InSnSe3 (P-1), neutral Sn interstitial, 30-atom cell, from the pure elements | DFT-PBEsol | defect formation enthalpy ΔHf: -0.7 eV
Y5NiAu4 (P4/mmm, No. 123), (110) slab, thickness t = 5.0 Å | DFT-r2SCAN | surface energy: 1.0 J/m2
PdCu3Au (Cm, No. 8) | EAM (force field) | bulk modulus K: 128 GPa
tetragonal Cu3AsS4, Rh_As, on 1 of 4 sublattice sites | SCAN+rVV10 | electronic DOS in a window of about ±0.4 eV centered on the Fermi energy: 0.248 states/eV per atom
La2Y3ScTe6 (P-1, No. 2), neutral Sc_Y (site 1 of 2), 36-atom supercell | DFT-PBEsol | electronic DOS in a window of about ±0.4 eV centered on the Fermi energy: 0.709 states/eV per atom
Y3ScAl4 (P4/mmm), (110) surface, 7.4 Å film | DFT-HSE06 | electronic DOS in a window of about ±0.2 eV centered on the Fermi energy: 0.661 states/eV per atom
Ba3Mg4Zn4 (I-42m, No. 121), neutral Mg_Zn, 33-atom supercell | DFT-PBEsol | electronic DOS in a window of about ±0.4 eV centered on the Fermi energy: 0.788 states/eV per atom
CeRuSn (C2/m, No. 12), (001) slab, thickness t = 19.2 Å | DFT-HSE06 (remark: doubtful: it includes the strain energy of another functional's geometry) | surface energy: 1.2 J/m2
CoPt2Ni2Si4 (P3m1), (11-20) surface, 3.9 Å film | HISS | electronic DOS in a window of about ±0.2 eV centered on the Fermi energy: 0.348 states/eV per atom
In4Ga3AlSe8 (P-42m, No. 111), neutral V_Se (next to 1 Al and 1 Ga), 32-site supercell, all Δμ = 0 relative to the elemental phases | DFT-PBEsol | defect formation enthalpy ΔHf: 2.3 eV
Nb3Ir (Pm-3n), Si substituting for Ir, 1 in 8 | DFT-PBEsol | electronic DOS in a window of about ±0.4 eV centered on the Fermi energy: 0.755 states/eV per atom
La6Al7 (R-3m) | DFT-HSE06 (remark: doubtful: it includes the strain energy of another functional's geometry) | E_form: -0.4 eV/atom